With DD-RSH-CAM, we obtain for P incorporated on the Si sublattice (PSi) in GeSi₃ (P4̄m2) (ordered alloy, 4-fold Si-coordinated 1c site, mean host bond length 2.36 Å) (remark: a further charge may be stable; this method missed its lab check) a highest stable charge of 1 e and a lowest stable charge of 0.00 e.